{"compound": "Ga5Al3Sb4As4", "space_group": "#38", "method": "DFT-r2SCAN", "lattice parameter along the a axis [Å]": 4.182, "unit-cell edge length b [Å]": 16.72, "length of lattice vector c [Å]": 11.83, "ρ [g/cm³]": 4.883, "mean distance to the closest neighbouring atom [Å]": 2.529, "minimum distance from Sb to its nearest neighbors [Å]": 2.614}
{"compound": "intermetallic Y2ZnIn", "space_group": "#123", "method": "r²SCAN+rVV10+SOC", "V/N [Å³ per atom]": 24.2}